When orthorhombic Li₅AgCu₄ (Cmmm, orthorhombic) is calculated with DFT (r2SCAN), the cell volume per atom is 13.7 Å^3/atom.
When TaNb3S8 (R3m) is calculated with r²SCAN+D3(BJ), the cell volume per atom is 19.5 Å^3/atom.
We ran r²SCAN+D3(BJ)-ATM on triclinic Al₄S₄BrClI₂ (P1, triclinic) and found that its cell volume per atom is 28.4 Å^3/atom.
We ran hybrid DFT (HSE06) on BiMoN3 (Cmcm) (-1% biaxial strain in the (001) plane) and found that its lattice parameter a is 3.469 Å, its b-axis lattice constant is 13.32 Å, its lattice constant c is 6.173 Å, its crystal density is 8.076 g/cc, its average nearest-neighbour interatomic distance is 1.913 Å and its shortest Mo–neighbor distance in the first coordination shell is 1.791 Å.
We ran DFT (r2SCAN) on rhombohedral Ti₃S₃Se₂Te (R3, rhombohedral) ([0001] axis strained uniaxially by +1.2%) and found that its mean density of states in a window of roughly ±0.2 eV centred on EF is 0.267 states/eV per atom.
We ran MACE-MPA-0 (machine-learned potential) on BeHg3TeS3 (R3m) (-2.4% uniaxial strain along [1-100]) (remark: without LO-TO splitting) and found that its ω_max(Γ) is 452 1/cm.
We ran DFT (PBEsol) on BaCaCdSe3 (Cmcm) (on the lattice of BaCaCdS3) and found that its ε(0) is 12.5.
When triclinic ZnSb (P1̄, triclinic) is calculated with hybrid DFT (HSE06), the computed E_gap is 0.00 eV. Experimentally, ZnSb (Pbca) has a band gap of 0.5 eV (298 K).
We ran HSEsol on LaNiO2 (P4/mmm) (-1.6% biaxial strain in the (001) plane) (remark: doubtful; without LO-TO splitting) and found that its ω_max(Γ) is 625 1/cm.
We ran DFT (PBEsol) on Ti3MoCN (Imm2) and found that its cell volume per atom is 12.5 Å^3/atom.
When trigonal GeZr₄S₃Se₇ (P3m1, trigonal) (same cell size and shape as HfZr₄S₃Se₇) is calculated with HSE12s, the computed E_gap is 0.33 eV.
We ran MACE-MPA-0 (machine-learned potential) on Co2PdSn4 (R-3m) and found that its modulus of rigidity (Hill average) is 39.30 GPa, its isotropic Young's modulus in the Voigt–Reuss–Hill (VRH) scheme is 104.1 GPa, its elastic stiffness c11 is 140.2 GPa, its elastic stiffness c12 is 79.16 GPa, its elastic stiffness c13 is 75.40 GPa and its elastic stiffness c33 is 150.9 GPa.
We ran DFT (r2SCAN) on tetragonal NiCu₂In (P4/mmm, tetragonal) (remark: without LO-TO splitting) and found that its ω_max(Γ) is 230 1/cm.
We ran DFT (PBEsol) on trigonal BaMgAu₂V₂O₈ (P3̄, trigonal) (remark: without LO-TO splitting) and found that its ω_max(Γ) is 870 1/cm.
We ran DD-r²SCANH on trigonal CaCd₂O₃ (P3̄m1, trigonal) and found that its computed lowest direct bandgap is 2.801 eV.
We ran PBEsol+U on rhombohedral NiZrF₆ (R3̄, rhombohedral) and found that its maximum atom-resolved spin moment is 1.859 Bohr magnetons.